Calculated properties

* the reaction CH3OH* → CH2OH* + H* on Ir(111) precovered with 1.9 (Cp) per nm², 1.61 nm² cell: r²SCAN+rVV10//rev-vdW-DF2 (remark: the same calculation in rev-vdW-DF2 missed its lab check on clean surfaces' barriers; the layer has a lower arrangement that the search missed; any barrier to entering the layer is left out) energy of the transition state relative to the gas-phase reactant 0.03 eV
* clean Cu(111) + 13.7 H/nm², recoil ejection of CuH from the surface, CuH incl. shared ligands, outward surface-normal recoil of 5.716 eV (one trajectory), 9 Cu-Cu, 2 Cu-H, 2 H-Cu surface bonds, Cu 0.79 Å below the top atom, 0.66 nm² cell, 0 K, fragment: kicked atoms plus attached ligands, detached ones removed: r²SCAN molecular dynamics rise of the departing fragment (at 132.57 fs) 3.50 Å, rise of the departing fragment (at 180.97 fs) 4.01 Å
* Ni substituting for Rh at the Σ5 (310)[001] symmetric tilt grain boundary in RhAl with the CsCl structure, most energetically favourable site, 1 impurity atom per 0.84 nm²: r²SCAN shortest Ni-Al distance from the solute 2.43 Å, shortest Ni-Rh distance from the solute 2.53 Å, Bader charge of the Ni solute -1.09 e, Hirshfeld magnetic moment of the Ni solute 0.00 μB, Voronoi volume of the Ni solute 13.7 Å³
* zinc-blende InP (F-43m), Cd on In's site next to P on In's site, charge -1, atom: P with 3 In at 2.52 to 2.53 Å, 2.3 Å from the defect: r²SCAN ΔSCF (remark: such values missed their lab check, which had only other elements; one k-point can split like atoms by about 0.3 eV) core-level P 2p binding-energy shift (relative to the perfect crystal) -0.82 eV, initial-state part of the P 2p shift (relative to the perfect crystal) -0.82 eV, final-state (screening) part of the P 2p shift (relative to the perfect crystal) 0.00 eV
* Si0.5Ge0.5(100) passivated with OH on the Si end and H on the Ge end of every dimer, switching sides from one dimer to the next in the row, O atom (bonded to Si and Ge of the surface) of reacted RuO4 (split into O2Ru (on Ge and Si), O (on Si) and O (on Ge and Si)), coverage 0.82 × 10¹⁴ cm⁻²: HSE06 ΔSCF on r²SCAN+rVV10 geometries (remark: not checked against measurements; one random arrangement of the alloy; other products may be lower) core-level O 1s binding-energy shift (relative to O bonded to Ru in gaseous RuO4) -4.49 eV
* wurtzite AlN with P on 4.17% of the anion sites, stress-free, Al48P2N46 cell, lowest unconstrained path found for polarization reversal in 48 formula units: r²SCAN (remark: not checked against measurements) switching barrier 90.1 meV per formula unit
* amorphous In-Ga oxide (In:Ga = 1:1), 16 O atoms (those within 4 Å of the defect) at an O vacancy with one H 3.0 Å away (charge +1; as H on metal; the missing O was bonded to 2 In and 2 Ga; the metals nearest to the vacant site are In at 2.2 Å, Ga at 2.4 Å, Ga at 2.4 Å, In at 2.8 Å and Ga at 3.4 Å): r²SCAN (remark: not checked against measurements; a learned potential made the glass; without the cell's charged background, about 0.2 eV higher per unit of positive charge) mean initial-state O 1s binding-energy shift (relative to the same atoms without the defect) -0.03 eV
* gaseous WCl5(NMe3)⁻, triplet, anion of: pentachloro(trimethylamine)tungsten: ωB97X-D3(BJ) shortest W-Cl distance (center to ligand) 2.354 Å, longest W-Cl distance (center to ligand) 2.366 Å, W-N distance 2.379 Å, smallest Cl-W-Cl angle 88 degrees, largest Cl-W-Cl angle 177 degrees, smallest Cl-W-N angle 85 degrees
* Ni2Al3 (P-3m1), F hopping between interstitial positions, at the highest saddle for diffusion in three dimensions, F next to 2 Al, host Ni/Al displaced off the lattice sites: r²SCAN vibrational energy ħω of F in the fixed host (lowest of three modes) 11 meV, vibrational energy ħω of F in the fixed host (middle of three modes) 36 meV, vibrational energy ħω of F in the fixed host (highest of three modes) 60 meV
* silicon oxidation by aqueous H2O2 in the cluster approximation (Si-Si bond of Si(OH)3-SiH2OH), 3 extra explicit H2O, [etchant] = 1 M, multistep oxidation pathway: r²SCAN-D4/SMD//B3LYP-D4 (remark: this method missed its lab check) Gibbs energy barrier at 25 °C (largest rise from the reactants or any minimum reached first) 57.9 kJ/mol, log10 of the Eyring rate per bond in s⁻¹ (25 °C, 1 mol/L of etchant) 2.6
* isolated Mg adatom on Os(0001): transition-state theory on r²SCAN+rVV10 (remark: this method missed its lab check on barriers) rate per path of hopping in the easiest direction (25 °C) 5.2e+10 s⁻¹, rate per path of hopping in the easiest direction (100 °C) 1.2e+11 s⁻¹
* SiO2 on Si(001) (model 2), Si dangling bond (backed by three Si, a centre of the Pb family) near the interface, 1.2 Å into the Si from interface 2, total charge 0, reaction: Si• + H2 → Si-H + H: r²SCAN+rVV10 (remark: one path at one site in one model; the same calculation in HSE06 missed its lab check) reaction energy from separated reactants to separated products 1.23 eV
* CoSi2 (Fm-3m), fluorite-type structure, in shear on (111) along [11-2], other stresses relaxed: r²SCAN distance between the Si-Si neighbours that the load stretches most (at 17.5% shear strain) 2.899 Å
* bare anatase TiO2(101), surface Ti atom (bonded to 5 O, and to S of the adsorbate; 0.7 Å below the adsorbate-free surface's top heavy atom) beside intact adsorbed EtSH, coverage 0.86 per nm²: r²SCAN+rVV10 shortest bond length Ti-O 1.83 Å, longest bond length Ti-O 2.05 Å, bond length Ti-S (to the adsorbate) 2.71 Å
* clean Ru(0001), band of the symmetric Ru-F stretch of F bonded to three Ru (3 modes per cell) at the reacting site after the step WF4* → WF3* + F* (earlier: WF6 dissociates at its bond to F, then the fragment gives F to the face), cell area 1.0 nm²: r²SCAN+rVV10 (remark: such values missed their lab check in r2SCAN+rVV10; the product may have lower forms) harmonic wavenumber (intensity-weighted mean) 388 cm-1
* Cl transfer to the surface (MoOCl4* → MoOCl3* + Cl*) on the Si-terminated Mo3Si(110) slab with a preadsorbed I layer of 5.2 atoms nm⁻², surface cell area 1.35 nm²: r²SCAN+rVV10//rev-vdW-DF2 (remark: the same calculation in rev-vdW-DF2 missed its lab check on clean surfaces' barriers; any barrier to entering the layer is left out; only an estimate, as no saddle converged) energy of the transition state relative to the gas-phase reactant -2.18 eV
* amorphous Ga2O3, Ga atom (bonded to 4 O at 1.78 to 1.89 Å), melt-quench model no. 5, without defects: r²SCAN with semicore states (remark: such values missed their lab check; a learned potential made the glass) quadrupole coupling C_Q of ⁷¹Ga -24.1 MHz
* clean Rh(111), band of the rock of CH3 bonded to C (mixed with the wag of CH2 bonded to C and Zn; the 2nd highest in wavenumber of 4 such; one mode per cell) at the reacting site after the step ZnEt2 → ZnEt* + Et*, cell area 1.0 nm²: rev-vdW-DF2 (remark: such values missed their lab check in r2SCAN+rVV10; the product may have lower forms) harmonic wavenumber 1106 cm-1
* OH-terminated α-cristobalite SiO2(101) bearing 4.9 single Si–OH groups per square nanometer, surface O atom (bonded to H and Si, and to Al of the adsorbate; level with the adsorbate-free surface's top heavy atom) beside intact adsorbed Al(OEt)3, coverage 0.61 × 10¹⁴ cm⁻²: HSE06 ΔSCF on r²SCAN+rVV10 geometries (remark: its lab check passed, but had no case like this) core-level O 1s binding energy (from the vacuum level of the adsorbate-free surface, calibrated to one measured line) 539.93 eV, core-level O 1s binding-energy shift (relative to the substrate's own line) 1.98 eV
* Zr atom dissolved interstitially in amorphous Ru50Zr50, initial guess: largest voids, structure relaxed, mean across sites: PBEsol on r²SCAN geometries (remark: not checked against measurements; a learned potential made the glass; other atoms move most in some hops) solution energy at the easiest hop's saddle (against bulk Zr) 1.14 eV
* SiCl4* → SiCl3* + Cl* on Ni/Si-terminated NiSi(111) with 6.9 preadsorbed CO per nm², surface cell area 1.16 nm²: r²SCAN+rVV10//rev-vdW-DF2 (remark: the same calculation in rev-vdW-DF2 missed its lab check on clean surfaces' barriers; the surface itself rearranges) activation barrier from the adsorbed reactant 1.83 eV, energy of the transition state relative to the gas-phase reactant 1.27 eV, energy of the transition state less that on the clean surface, both relative to the gas 1.10 eV
* the reaction HCl* → Cl* + H* on Si-terminated NbSi2(10-12) precovered with 9.1 Cl per nm², 1.53 nm² cell: harmonic transition-state theory on r²SCAN+rVV10//rev-vdW-DF2 (remark: the same calculation in rev-vdW-DF2 missed its lab check on clean surfaces' barriers; the surface itself rearranges; the layer rearranges into a lower form than its reference; the layer has a lower arrangement that the search missed; counts from the reactant's rearranged layer; the search may have missed a lower arrangement of the layer; may include a further rebuilding of the surface) log10 of the forward rate constant in s⁻¹ (200 °C) 2.1, log10 of the forward rate constant in s⁻¹ (300 °C) 3.6, log10 of the forward rate constant in s⁻¹ (400 °C) 4.7
* diamond cubic Si, In_Si-Ni_i pair, net magnetization 1 μB (q = 0), 0 μB (q = -1), metastable geometry for q = -1: DD-r²SCAN (remark: such barriers missed their lab check, and real ones can be far lower) classical capture barrier from the configuration-coordinate curves (electron capture at charge 0) 0.62 eV, Marcus capture barrier (electron capture at charge 0) 0.35 eV, Marcus capture barrier (hole capture at charge -1) 1.17 eV
* the aqueous cleavage of the Si-B bond of SiH2(OH)-BH3⁻ (a cluster model of boron-doped silicon) by HF2⁻ with NH4⁺, 3 further explicit waters, etchant at 1 mol/L, its parts already together, direct path with no adduct: PBE0-D3(BJ)/SMD//B3LYP-D4 (remark: this method missed its lab check) Gibbs energy barrier at 25 °C (largest rise from the reactants or any minimum reached first) 83.4 kJ/mol, log10 of the Eyring rate per bond in s⁻¹ (25 °C, 1 mol/L of preassociated etchant) -1.8